## RuAl2 in I4/mmm, No. 139
DFT (r2SCAN) results
formation energy: -0.75 eV per atom

## ZrPt2Se3Te3 in P3m1, No. 156
r²SCAN+D3(BJ) results
formation energy: -0.62 eV per atom

## Cu2CdO4 in I4_1/a, No. 88
vdW-DF-cx results
formation energy: -0.79 eV per atom

## Fe2Co3Pt4 in C2/m
hybrid DFT (HSE06) results
remark: doubtful: it includes the strain energy of another functional's geometry
formation energy: -0.42 eV per atom

## HfZnGa in P63/mmc
vdW-DF3-opt2 results
remark: doubtful: it includes the strain energy of another functional's geometry
formation energy: -0.39 eV per atom

## PdFe4 in C2/m, No. 12
SevenNet-l3i5 (machine-learned potential) results
formation energy: -0.09 eV per atom

## YGe3 in I4/mmm, No. 139
DFT (PBEsol) results
formation energy: -0.48 eV per atom

## HfVNi4Si4 in Cmmm, No. 65
SCAN results
remark: doubtful: it includes the strain energy of another functional's geometry
formation energy: -0.56 eV per atom

## WPtSe2Te2 in P-3m1, No. 164
r²SCAN+rVV10 results
formation energy: -0.15 eV per atom

## SrAu4As4 in I4/m
r²SCAN+SOC results
remark: doubtful: it includes the strain energy of another functional's geometry
formation energy: -0.33 eV per atom

## Mn2Ta2CSi2 in I4/mmm, No. 139
DFT (PBEsol) results
formation energy: -0.46 eV per atom

## Hf3TaCu4 in P4/mmm, No. 123
TM results
remark: doubtful: it includes the strain energy of another functional's geometry
formation energy: 0.00 eV per atom

## Zr4HfC4 in I4/m, No. 87
PET-OMAD-S (machine-learned potential) results
formation energy: -0.89 eV per atom

## Cu3Ag in Pmmn
DFT (PBEsol) results
formation energy: 0.08 eV per atom

## TaWIr6 in P-6m2, No. 187
DFT (PBEsol) results
formation energy: -0.53 eV per atom

## Y2S3 (diyttrium trisulfide) in Ia-3, No. 206
DFT (PBEsol) results
formation energy: -2.14 eV per atom
experiment: Y2S3 (P21/m): formation enthalpy -1180 kJ/mol (298 K)

## Hf7TiC2N2 in Pmm2
DFT (PBEsol) results
formation energy: -1.04 eV per atom

## Li2ScRuO6 in Fm-3m
DFT (PBEsol) results
formation energy: -1.72 eV per atom

## BaSrIn4O8 in P-31m, No. 162
hybrid DFT (HSE06) results
formation energy: -1.88 eV per atom

## BScN2 in P-3m1, No. 164
rev-vdW-DF2 results
formation energy: -0.88 eV per atom

## SrCaCuO2F2 in Cmcm
hybrid DFT (HSE06) results
formation energy: -2.70 eV per atom

## Al4SnSiTe2 in I-4, No. 82
PBEsol+D3(BJ) results
remark: doubtful: it includes the strain energy of another functional's geometry
formation energy: 0.01 eV per atom

## ordered V2Al0.5Ga0.5 in Cmmm, No. 65
DFT (PBEsol) results
formation energy: -0.20 eV per atom

## ordered Ta0.75Nb0.25C in Fmm2, No. 42
DFT (r2SCAN) results
formation energy: -0.29 eV per atom

## CuNbSe3 in R-3, No. 148
DFT (LDA) results
formation energy: -0.48 eV per atom

## MgHg2Te3 in P-3m1, No. 164
SCAN+rVV10 results
formation energy: -0.27 eV per atom

## Y4IrNi3 in I4/mmm
SevenNet-l3i5 (machine-learned potential) results
formation energy: -0.52 eV per atom

## RuPd2Pt6 in Immm
DFT (r2SCAN) results
remark: doubtful: the run may have ended in a false, metastable or unconverged electronic or spin state
formation energy: 0.02 eV per atom

## GaAl4P2As3 in I-4m2, No. 119
hybrid DFT (HSE06) results
formation energy: -0.62 eV per atom

## Re2AlGaSi2 in I-4m2
DFT (r2SCAN) results
formation energy: -0.43 eV per atom

## Ba2SnTiO6 in Fm-3m, No. 225
WC results
formation energy: -2.83 eV per atom

## LuInO3 in Cmc2_1, No. 36
rev-vdW-DF2 results
formation energy: -2.66 eV per atom